H/Si(100)-(2×1) at 1 ML coverage (one H on each dimerized Si), band of the bend of SiH bonded to three Si (2 modes per cell) at the reacting site after the step Si-H* + HfCp(NMe2)3 → Si-Hf(C5H5)(NMe2)2* + HNMe2, cell covering 1.2 square nanometres by DFT (PBEsol) (remark: not checked against measurements; the product may have lower forms; rough, from few k-points) -> infrared intensity (per cell, summed over both in-plane directions) 580 km/mol
(101)-oriented alpha-cristobalite SiO2 with 4.9 Q3 Si-OH surface sites per nm², band of the rock of CH3 bonded to N (mixed with the antisymmetric deformation of CH3 bonded to N; the highest in wavenumber of 3 such; 2 modes per cell) at the reacting site after the step O-H* + HfCp(NMe2)3 → O-Hf(C5H5)(NMe2)2* + HNMe2, cell covering 1.6 square nanometres by DFT (PBEsol) (remark: not checked against measurements; the product may have lower forms; rough, from few k-points) -> infrared intensity (per cell, summed over both in-plane directions) 44 km/mol
β-Si3N4(0001) with 6.0 NH2 and 6.0 NH per nm², band of the N-H stretch of weakly hydrogen-bonded NH bonded to two Si (one mode per cell) at the reacting site before the step N-H* + SiH3(NiPr2) → N-SiH3* + HNiPr2, 1.5 nm² cell by DFT (PBEsol) (remark: not checked against measurements) -> infrared intensity (per cell, field normal to the surface) 19 km/mol